{"compound": "monoclinic Sn2CuAs3", "space_group": "No. 9", "method": "MACE-MPA-0 (machine-learned potential)", "bulk modulus K [GPa]": 51}
{"compound": "cubic Ni2Ti4O", "space_group": "No. 227", "system": "Fe-on-Ni substitution (Fe_Ni), 1 out of 8", "method": "PBEsol", "substitution energy E_sub [eV]": 0.15}
{"compound": "Na2SrSnCl6", "space_group": "R3", "system": "Zn substituting for Na (site 1 of 2), 1 in 8", "method": "r2SCAN", "calculated width of the largest electronic gap close to EF [eV]": 2.220, "calculated highest occupied to lowest unoccupied eigenvalue gap [eV]": 1.238}
{"compound": "orthorhombic Al3Pt", "space_group": "No. 62", "system": "(010) facet, slab thickness = 11.5 Å", "method": "HSE06", "E_vac − EF [eV]": 3.82}